First-principles data

rutile TiO2 with 2 Ti replaced by Al and 1 oxygen vacancy in a supercell of 16 formula units, lowest arrangement found, (101) film at -2% biaxial strain, space group P1, the ideal rutile cell's axes, single domain at 0 K and fixed strain; DFT (PBEsol) (remark: the same calculation in r2SCAN+rVV10 missed its lab check; the rutile cell can't hold a distortion that may lower it; a very soft mode makes the permittivity uncertain normal to the film; functionals disagree over twofold along one direction; for one orientation of the dopants; the cell is polar, so this may be a frozen ferroelectric's response; undoped rutile TiO2 comes out much too soft); smallest eigenvalue of the static dielectric tensor: 64.9; intermediate principal value of the static permittivity tensor: 107; max. principal static k-value: 770
rutile TiO2 supercell (8 formula units) with 1 Al and 1 Ta substituting for Ti atoms, lowest arrangement found, (101) film clamped to the lattice of RuO2, space group P1, the ideal rutile cell's axes, single domain at 0 K and fixed strain; r2SCAN+rVV10 with PBEsol's Born charges and ε∞ (remark: this method missed its lab check; for one orientation of the dopants; undoped rutile TiO2 comes out much too soft); smallest eigenvalue of the static dielectric tensor: 71.2; intermediate principal value of the static permittivity tensor: 84.5; max. principal static k-value: 148
SrZrO3 perovskite, (110) film at +2% biaxial strain, space group Pnma, pseudocubic axes a ≤ b, single domain at 0 K and fixed strain; DFT (PBEsol) (remark: not checked against measurements); smallest eigenvalue of the static dielectric tensor: 36.6; intermediate principal value of the static permittivity tensor: 39.4; max. principal static k-value: 61.9
Ruddlesden-Popper Sr3Ti2O7 with 1 Sr replaced by K and 1 Ti replaced by Ta per 2 formula units, lowest arrangement found, stress-free, space group Amm2, the ideal Ruddlesden-Popper cell's axes a ≤ b, single domain at 0 K and fixed strain; DFT (PBEsol) (remark: the same calculation in r2SCAN+rVV10 missed its lab check; a very soft mode makes the permittivity uncertain along one axis; the cell is polar, so this may be a frozen ferroelectric's response; its symmetry isn't settled); smallest eigenvalue of the static dielectric tensor: 22.3; intermediate principal value of the static permittivity tensor: 209; max. principal static k-value: 228
anatase TiO2:P,N (1 P replacing Ti, 1 N replacing O, 8-formula-unit cell), lowest arrangement found, stress-free, space group P1, the ideal anatase cell's axes a ≤ b, single domain at 0 K and fixed strain; r2SCAN+rVV10 with PBEsol's Born charges and ε∞ (remark: this method missed its lab check; the cell is polar, so this may be a frozen ferroelectric's response); smallest eigenvalue of the static dielectric tensor: 21.5; intermediate principal value of the static permittivity tensor: 45.0; max. principal static k-value: 54.1
perovskite SrHfO3 with 1 Sr vacancy and 1 O vacancy in 8 formula units, lowest arrangement found, stress-free, space group Pm, pseudocubic axes a ≤ b ≤ c, single domain at 0 K and fixed strain; DFT-LDA (remark: the same calculation in r2SCAN+rVV10 missed its lab check); smallest eigenvalue of the static dielectric tensor: 21.0; intermediate principal value of the static permittivity tensor: 24.5; max. principal static k-value: 26.1
perovskite-type SrTiO3 with 1 Mg on the Ti sublattice and 1 vacancy on the O sublattice per 4 formula units, lowest arrangement found, stress-free, space group Pm, pseudocubic axes a ≤ b ≤ c, single domain at 0 K and fixed strain; DFT-LDA (remark: the same calculation in r2SCAN+rVV10 missed its lab check; a very soft mode makes the permittivity uncertain along one axis; the cell is polar, so this may be a frozen ferroelectric's response; omits the quantum motion that keeps real SrTiO3 non-polar); smallest eigenvalue of the static dielectric tensor: 56.2; intermediate principal value of the static permittivity tensor: 68.9; max. principal static k-value: 156
rutile TiO2 with 1 La for Ti and 1 F for O in 16 formula units, lowest arrangement found, stress-free, space group Cm, the ideal rutile cell's axes a ≤ b, single domain at 0 K and fixed strain; r2SCAN+rVV10 with PBEsol's Born charges and ε∞ (remark: this method missed its lab check; the rutile cell is partly reconstructed; the rutile cell can't hold a distortion that may lower it; the cell is polar, so this may be a frozen ferroelectric's response; undoped rutile TiO2 comes out much too soft); smallest eigenvalue of the static dielectric tensor: 48.1; intermediate principal value of the static permittivity tensor: 212; max. principal static k-value: 245
Sr4Ti3O10 member of the Ruddlesden-Popper homologous series, (001) film at +3% biaxial strain, space group Aea2, the ideal Ruddlesden-Popper cell's axes a ≤ b, single domain at 0 K and fixed strain; r2SCAN+rVV10 with PBEsol's Born charges and ε∞ (remark: this method missed its lab check; the Ruddlesden-Popper cell can't hold tilts that may lower it; the cell is polar, so this may be a frozen ferroelectric's response); smallest eigenvalue of the static dielectric tensor: 26.0; intermediate principal value of the static permittivity tensor: 38.9; max. principal static k-value: 67.5
anatase-type TiO2 with 1 Zn on the Ti sublattice and 1 Zn in interstitial positions per 8 formula units, lowest arrangement found, stress-free, space group P1, the ideal anatase cell's axes a ≤ b, single domain at 0 K and fixed strain; r2SCAN+rVV10 with PBEsol's Born charges and ε∞ (remark: this method missed its lab check; the cell is polar, so this may be a frozen ferroelectric's response); smallest eigenvalue of the static dielectric tensor: 23.4; intermediate principal value of the static permittivity tensor: 40.7; max. principal static k-value: 62.8
perovskite BaTiO3 with 1 Ga for Ti and 1 F for O in 8 formula units, lowest arrangement found, stress-free, space group Cm, pseudocubic axes a ≤ b ≤ c, single domain at 0 K and fixed strain; r2SCAN+rVV10 with PBEsol's Born charges and ε∞ (remark: this method missed its lab check; functionals disagree over twofold along one direction; the cell is polar, so this may be a frozen ferroelectric's response); smallest eigenvalue of the static dielectric tensor: 24.7; intermediate principal value of the static permittivity tensor: 94.7; max. principal static k-value: 122
SrTiO3 perovskite, (001) film clamped to the lattice of SrMoO3, space group Ima2, pseudocubic axes a ≤ b, single domain at 0 K and fixed strain; DFT-LDA (remark: the same calculation in r2SCAN+rVV10 missed its lab check; the cell is polar, so this may be a frozen ferroelectric's response; omits the quantum motion that keeps real SrTiO3 non-polar); smallest eigenvalue of the static dielectric tensor: 62.4; intermediate principal value of the static permittivity tensor: 105; max. principal static k-value: 163
rutile phase of TiO2, (110) film strained 50% of the way to the lattice of MoO2, space group Imma, the ideal rutile cell's axes a ≤ b, single domain at 0 K and fixed strain; DFT (PBEsol) (remark: the same calculation in r2SCAN+rVV10 missed its lab check; undoped rutile TiO2 comes out much too soft); smallest eigenvalue of the static dielectric tensor: 84.0; intermediate principal value of the static permittivity tensor: 124; max. principal static k-value: 198
rutile TiO2 with 2 Ti replaced by Er and 1 oxygen vacancy in a supercell of 12 formula units, lowest arrangement found, stress-free, space group Pm, the ideal rutile cell's axes a ≤ b, single domain at 0 K and fixed strain; r2SCAN+rVV10 with PBEsol's Born charges and ε∞ (remark: this method missed its lab check; the rutile cell can't hold a distortion that may lower it; a very soft mode makes the permittivity uncertain along one axis; functionals disagree on whether it's polar; the cell is polar, so this may be a frozen ferroelectric's response; its symmetry isn't settled; undoped rutile TiO2 comes out much too soft); smallest eigenvalue of the static dielectric tensor: 23.2; intermediate principal value of the static permittivity tensor: 50.2; max. principal static k-value: 140
anatase TiO2 with 4 F for O and 1 Ti vacancy in 8 formula units, lowest arrangement found, stress-free, space group P2, the ideal anatase cell's axes a ≤ b, single domain at 0 K and fixed strain; r2SCAN+rVV10 with PBEsol's Born charges and ε∞ (remark: this method missed its lab check); smallest eigenvalue of the static dielectric tensor: 20.4; intermediate principal value of the static permittivity tensor: 48.4; max. principal static k-value: 61.0
perovskite SrHfO3 with 1 Hf replaced by Mg and 2 Sr by La in a supercell of 8 formula units, lowest arrangement found, stress-free, space group P1, pseudocubic axes a ≤ b ≤ c, single domain at 0 K and fixed strain; r2SCAN+rVV10 with PBEsol's Born charges and ε∞ (remark: this method missed its lab check); smallest eigenvalue of the static dielectric tensor: 25.3; intermediate principal value of the static permittivity tensor: 25.5; max. principal static k-value: 29.2
perovskite CaZrO3, (001) film at +3% biaxial strain, space group Cc, pseudocubic axes a ≤ b, single domain at 0 K and fixed strain; r2SCAN+rVV10 with PBEsol's Born charges and ε∞ (remark: not checked against measurements); smallest eigenvalue of the static dielectric tensor: 21.0; intermediate principal value of the static permittivity tensor: 24.8; max. principal static k-value: 27.1
SrSnO3 perovskite, (111) film at 0% biaxial strain, space group Pnma, pseudocubic axes a ≤ b ≤ c, single domain at 0 K and fixed strain; DFT (PBEsol) (remark: not checked against measurements); smallest eigenvalue of the static dielectric tensor: 15.8; intermediate principal value of the static permittivity tensor: 17.7; max. principal static k-value: 18.0
rutile TiO2 with 2 La for Ti and 2 interstitial H in 8 formula units, lowest arrangement found, stress-free, space group P-1, the ideal rutile cell's axes a ≤ b, single domain at 0 K and fixed strain; DFT-LDA (remark: the same calculation in r2SCAN+rVV10 missed its lab check; the rutile cell is probably only metastable; the rutile cell is partly reconstructed; functionals disagree over twofold along one direction; functionals disagree on whether it's polar; undoped rutile TiO2 comes out much too soft); smallest eigenvalue of the static dielectric tensor: 15.9; intermediate principal value of the static permittivity tensor: 54.1; max. principal static k-value: 72.4
perovskite SrTiO3 with 2 La for Sr and 2 Al for Ti in 8 formula units, one quasi-random cell, stress-free, space group Amm2, pseudocubic axes a ≤ b ≤ c, single domain at 0 K and fixed strain; r2SCAN+rVV10 with PBEsol's Born charges and ε∞ (remark: this method missed its lab check; a very soft mode makes the permittivity uncertain along one axis; functionals disagree on whether it's polar; omits the quantum motion that keeps real SrTiO3 non-polar); smallest eigenvalue of the static dielectric tensor: 90.8; intermediate principal value of the static permittivity tensor: 123; max. principal static k-value: 484
rutile TiO2 supercell (8 formula units) with 1 Sc and 1 Ta substituting for Ti atoms, lowest arrangement found, stress-free, space group P1, the ideal rutile cell's axes a ≤ b, single domain at 0 K and fixed strain; DFT (PBEsol) (remark: the same calculation in r2SCAN+rVV10 missed its lab check; functionals give different space groups; the cell is polar, so this may be a frozen ferroelectric's response; undoped rutile TiO2 comes out much too soft); smallest eigenvalue of the static dielectric tensor: 120; intermediate principal value of the static permittivity tensor: 150; max. principal static k-value: 299
rock-salt MgO with 4 Be for Mg in 16 formula units, one quasi-random cell, (111) film at +2% biaxial strain, space group P1, pseudocubic axes a ≤ b ≤ c, single domain at 0 K and fixed strain; DFT (PBEsol) (remark: the same calculation in r2SCAN+rVV10 missed its lab check; for one orientation of the dopants; r2SCAN+rVV10 misses the rise in permittivity seen in real (Be,Mg)O films); smallest eigenvalue of the static dielectric tensor: 9.78; intermediate principal value of the static permittivity tensor: 10.4; max. principal static k-value: 12.2
rutile TiO2 with 2 Ti replaced by Sc and 1 oxygen vacancy in a supercell of 8 formula units, lowest arrangement found, (110) film at -2% biaxial strain, space group Imm2, the ideal rutile cell's axes a ≤ b, single domain at 0 K and fixed strain; DFT (PBEsol) (remark: the same calculation in r2SCAN+rVV10 missed its lab check; for one orientation of the dopants; undoped rutile TiO2 comes out much too soft); smallest eigenvalue of the static dielectric tensor: 17.8; intermediate principal value of the static permittivity tensor: 33.2; max. principal static k-value: 35.0
rutile TiO2 supercell of 16 formula units containing 1 oxygen vacancy and 2 N substituting for O, lowest arrangement found, stress-free, space group Cm, the ideal rutile cell's axes a ≤ b, single domain at 0 K and fixed strain; r2SCAN+rVV10 with PBEsol's Born charges and ε∞ (remark: this method missed its lab check; the cell is polar, so this may be a frozen ferroelectric's response; undoped rutile TiO2 comes out much too soft); smallest eigenvalue of the static dielectric tensor: 118; intermediate principal value of the static permittivity tensor: 128; max. principal static k-value: 432